Within HSE06 on r²SCAN geometries, a Zn atom (bonded to 4 O; 3.57 Å from the defect) at an O vacancy (charge 0; the missing O was bonded to 1 Ga and 3 Zn; nearest metals Ga at 1.6 Å, Zn at 1.8 Å, Zn at 1.8 Å, Zn at 3.1 Å and Ga at 3.4 Å) in non-crystalline InGaZnO<sub>4</sub> formed by cooling at 3 kelvin per picosecond (remark: such values missed their lab check; a learned potential made the glass; the sign means little, as η is near 1) is found to have a C_Q(⁶⁷Zn) of 15.0 MHz.